Calculated properties

Calculations on Ru at the Σ5 (001) twist grain boundary in bcc Mo (one impurity atom per 0.99 nm²) with r²SCAN (remark: only its sign was checked against measurements) yield a Rice-Wang strengthening energy per solute atom (positive = strengthening, negative = embrittling), solute in its most stable site on either fracture surface of 0.10 eV and a W<sub>sep</sub>(segregated) − W<sub>sep</sub>(clean), solute at the lowest-energy site on either fracture surface of 0.02 J/m2.
With r²SCAN, we obtain for a solute Zr atom at the [001] symmetric tilt CSL boundary Σ17(410) in fcc Cu (one impurity atom per 0.79 nm²) (remark: only its sign was checked against measurements) a Rice-Wang strengthening energy per solute atom (positive = strengthening, negative = embrittling), solute in its most stable site on either fracture surface of 1.25 eV and a W<sub>sep</sub>(segregated) − W<sub>sep</sub>(clean), solute at the lowest-energy site on either fracture surface of 0.25 J/m2.
With GGA-PBEsol, we obtain for S at the coincidence heterointerface of Cu(111) on Si-terminated 3C-SiC(111) (1 solute per 0.72 nm², 13:9 surface unit cell match, twist angle 13.9°, SiC strain -1.4% and -1.4%) (remark: the same calculation in r2SCAN missed its lab check; an idealized interface, with no sites tried inside the SiC; the conductor would break within itself first) a Rice-Wang change in work of separation per solute atom, solute on the Cu fracture surface (negative if embrittling) of -0.82 eV.
With GGA-PBEsol, we obtain for Cl replacing Si at the coincidence heterointerface of CoSi(001) in the B20 structure and the N-terminated (111) face of TiN (1 solute per 1.15 nm², 6:15 surface unit cell match, twist angle 0°, TiN strain 1.5% and -2.4%) (remark: the same calculation in r2SCAN missed its lab check; an idealized interface, with no sites tried inside the TiN; the interface was relaxed in a higher electronic state) a change in ideal work of separation per segregant atom, Rice-Wang thermodynamic model, segregant on the TiN fracture surface (negative if embrittling) of -1.56 eV.
With RPBE, we obtain for Cl substituting for Si at the coincidence interface of Si-terminated CoSi2(111) with bcc Ta(110) (one solute atom per 1.22 nm², matched at 5:8 surface cells, rotated by 24.7°, Ta strained by 0.5% and -1.5%) (remark: the same calculation in r2SCAN missed its lab check; an idealized interface, with no sites tried inside the Ta; the conductor would break within itself first) a change in ideal work of separation per segregant atom, Rice-Wang thermodynamic model, segregant on the CoSi<sub>2</sub> fracture surface (negative if embrittling) of -2.62 eV.
With r²SCAN, we obtain for S substituting for Ni at the coincidence interface of Si-terminated NiSi2(111) with Ti-terminated TiN(111) (1 solute per 0.88 nm², 7:12 surface unit cell match, twist angle 10.9°, TiN strain -2.8% and -2.8%) (remark: this method missed its lab check; an idealized interface, with no sites tried inside the TiN; the conductor would break within itself first) a change in ideal work of separation per segregant atom, Rice-Wang thermodynamic model, segregant on the NiSi<sub>2</sub> fracture surface (negative if embrittling) of -1.04 eV and a change in work of separation per unit area, solute on the NiSi<sub>2</sub> fracture surface of -0.19 J/m2.
With RPBE+D4, we obtain for H impurity at the coincidence-matched Ir(111)/bilayer-graphene heterointerface (solute coverage of one atom per 0.83 nm², surface unit cells matched 13:16, relative rotation 13.9°, -0.5% and -0.5% strain on graphene) (remark: the same calculation in r2SCAN missed its lab check; an idealized interface, with no sites tried inside the graphene) a strengthening/embrittling energy per solute atom in the Rice-Wang model (solute on the cleaved graphene face, embrittling when negative) of 1.94 eV.
With r²SCAN, we obtain for Co substituting for Al at the Σ5 (310)[001] symmetric tilt grain boundary in θ-CuAl<sub>2</sub> (one impurity atom per 0.91 nm²) (remark: not checked against measurements; a lower, rearranged form isn't counted) a change in ideal work of separation per segregant atom, Rice-Wang thermodynamic model, segregant remaining at its as-fractured site (negative if embrittling) of 0.56 eV, a change in work of separation per unit area (solute left in its as-cleaved position) of 0.10 J/m2 and a free-surface segregation energy ΔE<sub>seg</sub>^FS in CuAl<sub>2</sub>, relative to the solute on a substitutional bulk site, with the solute where cleavage leaves it (negative = segregation favored) of -0.27 eV.
With RPBE, we obtain for interstitial C at the C54-TiSi<sub>2</sub>(001)/Ti-terminated TiN(111) coincidence interface (one solute in every 1.38 nm², 7:19 surface cells coincident, 4.2° twist, TiN lattice strained by -3.1% and -3.6%, axes ordered from a (shortest) to c (longest)) (remark: the same calculation in r2SCAN missed its lab check; an idealized interface, with no sites tried inside the TiN; the host has moments that may be an artifact; the interface was relaxed in a higher electronic state; the conductor would break within itself first) a change in ideal work of separation per segregant atom, Rice-Wang thermodynamic model, segregant on the TiSi<sub>2</sub> fracture surface (negative if embrittling) of -0.02 eV.
Calculations on Cl solute atom at the Σ3 (111) symmetric tilt grain boundary about [1-10] in fcc Ir (one impurity atom per 0.77 nm²) with GGA-PBEsol (remark: only its sign in r2SCAN was checked against measurements) yield a change in ideal work of separation per segregant atom, Rice-Wang thermodynamic model, segregant remaining at its as-fractured site (negative if embrittling) of -4.28 eV.
With RPBE, we obtain for interstitial H at the coincidence interface of IrAl(110) with Ta-terminated WC-type TaN(0001) (one solute atom per 1.14 nm², matched at 9:16 surface cells, rotated by 5.9°, TaN strained by -0.4% and -4.2%) (remark: the same calculation in r2SCAN missed its lab check; an idealized interface, with no sites tried inside the TaN; the conductor would break within itself first) a change in ideal work of separation per segregant atom, Rice-Wang thermodynamic model, segregant on the IrAl fracture surface (negative if embrittling) of -0.76 eV.
Calculations on Mo at the coincidence interface of Rh(111) with Ti-terminated TiN(111) (one solute atom per 1.00 nm², matched at 16:13 surface cells, rotated by 13.9°, TiN strained by -0.4% and -0.4%) with RPBE (remark: the same calculation in r2SCAN missed its lab check; an idealized interface, with no sites tried inside the TiN; the conductor would break within itself first) yield a Rice-Wang change in work of separation per solute atom, solute on the Rh fracture surface (negative if embrittling) of -0.47 eV.
With GGA-PBEsol, we obtain for Mn→Ni substitution (Mn in place of Ni) at the Σ3 (111)[1-10] symmetric tilt GB in CsCl-structure NiAl (one impurity atom per 0.57 nm²) (remark: not checked against measurements) a Rice-Wang strengthening energy per solute atom (positive = strengthening, negative = embrittling), solute in its most stable site on either fracture surface of 0.03 eV.
Calculations on Si substituting for Ru at the coincidence interface of RuAl(110) with Ta-terminated WC-type TaN(0001) (one solute atom per 1.51 nm², matched at 6:10 surface cells, rotated by 24.7°, TaN strained by 1.6% and -0.5%) with r²SCAN (remark: this method missed its lab check; an idealized interface, with no sites tried inside the TaN; a lower, rearranged form isn't counted; the host has moments that may be an artifact; the conductor would break within itself first) yield a change in ideal work of separation per segregant atom, Rice-Wang thermodynamic model, segregant on the TaN fracture surface (negative if embrittling) of -0.55 eV and a change in work of separation per unit area, solute on the TaN fracture surface of -0.06 J/m2.
With r²SCAN, we obtain for interfacial Ti in the Cu(111)/Si<sub>3</sub>N<sub>4</sub>(0001) coincidence interface (beta polymorph of Si<sub>3</sub>N<sub>4</sub>) (1 solute per 0.50 nm², 9:1 surface unit cell match, twist angle 0°, Si<sub>3</sub>N<sub>4</sub> strain -0.3% and -0.3%) (remark: this method missed its lab check; an idealized interface, with no sites tried inside the Si3N4; the conductor would break within itself first; the fracture surfaces are metastable) a Rice-Wang change in work of separation per solute atom, solute on the Cu fracture surface (negative if embrittling) of 0.84 eV and a Δ(2γ_int), solute on the Cu fracture surface of 0.27 J/m2.
With RPBE, we obtain for MnP-type NiSi with Cl substituted on Ni sites at the (111) twin boundary (one impurity atom per 1.14 nm²) (remark: not checked against measurements; the cut leaves faces that lie above the crystal's plain ones) a Rice-Wang strengthening energy per solute atom (positive = strengthening, negative = embrittling), solute in its most stable site on either fracture surface of -4.84 eV.
With RPBE, we obtain for sulfur at the Σ5 (310)[001] symmetric tilt grain boundary in fcc silver (one impurity atom per 1.07 nm²) (remark: only its sign in r2SCAN was checked against measurements) a change in ideal work of separation per segregant atom, Rice-Wang thermodynamic model, segregant remaining at its as-fractured site (negative if embrittling) of -0.78 eV.
With RPBE, we obtain for Si at the coincidence interface of Ru(0001) with Si-terminated 3C-SiC(111) (one solute atom per 0.76 nm², matched at 4:3 surface cells, rotated by 30°, SiC strained by 1.4% and 1.4%) (remark: the same calculation in r2SCAN missed its lab check; an idealized interface, with no sites tried inside the SiC) a Rice-Wang change in work of separation per solute atom, solute on the Ru fracture surface (negative if embrittling) of -0.54 eV.
With RPBE, we obtain for W solute atom at the Σ3 (111) symmetric tilt grain boundary about [1-10] in fcc Rh (one impurity atom per 0.75 nm²) (remark: only its sign in r2SCAN was checked against measurements) a Rice-Wang strengthening energy per solute atom (positive = strengthening, negative = embrittling), solute in its most stable site on either fracture surface of -0.29 eV.
Calculations on Cl at the Ta-terminated Cu(111)/B1-TaN(111) coincidence interface (1 solute per 0.72 nm², 13:9 surface unit cell match, twist angle 13.9°, TaN strain -2.3% and -2.3%) with GGA-PBEsol (remark: the same calculation in r2SCAN missed its lab check; an idealized interface, with no sites tried inside the TaN; the partner has distorted; the conductor would break within itself first) yield a change in ideal work of separation per segregant atom, Rice-Wang thermodynamic model, segregant on the TaN fracture surface (negative if embrittling) of -4.75 eV.
With GGA-PBEsol, we obtain for H at the coincidence interface of Al(111) with Al2-terminated α-Al2O3(0001) (1 solute per 0.83 nm², 3:1 surface unit cell match, twist angle 30°, Al<sub>2</sub>O<sub>3</sub> strain 2.8% and 2.8%) (remark: the same calculation in r2SCAN missed its lab check; an idealized interface, with no sites tried inside the Al2O3; the interface's composition is only metastable; the fracture surfaces are metastable; the conductor would break within itself first) a Rice-Wang change in work of separation per solute atom, solute on the Al fracture surface (negative if embrittling) of 0.09 eV.
Calculations on S substituting for Ru at the metastable form of the coincidence interface of RuAl(110) with O-terminated α-quartz SiO2(0001) (1 solute per 1.26 nm², 10:6 surface unit cell match, twist angle 0°, SiO<sub>2</sub> strain 1.1% and -1%) with r²SCAN (remark: this method missed its lab check; an idealized interface, with no sites tried inside the SiO2; the partner has distorted; the clean interface may be only metastable; a lower, rearranged form isn't counted; the host has moments that may be an artifact; the interface was relaxed in a higher electronic state; the conductor would break within itself first; the fracture surfaces are metastable; the bare oxygen-rich face may have a lower form) yield a change in ideal work of separation per segregant atom, Rice-Wang thermodynamic model, segregant on the RuAl fracture surface (negative if embrittling) of 0.02 eV and a change in work of separation per unit area, solute on the RuAl fracture surface of 0.00 J/m2.
With r²SCAN, we obtain for Ti on the W site at the (112)[1-10] symmetric tilt grain boundary in C11b WSi<sub>2</sub> (one impurity atom per 0.82 nm²) (remark: not checked against measurements) a Rice-Wang strengthening energy per solute atom (positive = strengthening, negative = embrittling), solute in its most stable site on either fracture surface of 0.21 eV, a W<sub>sep</sub>(segregated) − W<sub>sep</sub>(clean), solute at the lowest-energy site on either fracture surface of 0.04 J/m2 and an E<sub>seg</sub>^FS (substitutional in bulk WSi<sub>2</sub> → lowest-energy site on either fracture surface, negative = bound) of -0.67 eV.
Calculations on interstitial O at the Σ11 (113)[1-10] symmetric tilt grain boundary in fluorite NiSi2 (one solute atom per 0.72 nm²) with r²SCAN (remark: not checked against measurements) yield a Rice-Wang strengthening energy per solute atom (positive = strengthening, negative = embrittling), solute in its most stable site on either fracture surface of -0.56 eV, a W<sub>sep</sub>(segregated) − W<sub>sep</sub>(clean), solute at the lowest-energy site on either fracture surface of -0.12 J/m2 and a surface segregation energy from an interstitial site in bulk NiSi<sub>2</sub>, solute at its most stable site on either fracture surface (negative if bound) of -2.32 eV.